Calculated properties

Compound & Case & Method & Remark & Franck–Condon energy E$_{FC}$ in final charge state +2, from the ground-state geometry of initial charge state +1 [eV] & Electron–phonon coupling strength (Huang–Rhys factor) in charge state +2, from the geometry of charge state +1 & Effective phonon frequency ħΩ for charge state +2 in the +2/+1 configuration coordinate diagram [meV] & Franck–Condon energy E$_{FC}$ in final charge state +1, from the ground-state geometry of initial charge state +2 [eV] & Electron–phonon coupling strength (Huang–Rhys factor) in charge state +1, from the geometry of charge state +2 & Effective phonon frequency ħΩ for charge state +1 in the +2/+1 configuration coordinate diagram [meV] \\
\hline
baddeleyite-type hafnia & Ir in an interstitial position, μ$_{tot}$(q = +2) = 1 μB, μ$_{tot}$(q = +1) = 0 μB & DD-r2SCAN & such values missed their lab check & 0.94 & 26 & 29 & 1.01 & 27 & 31 \\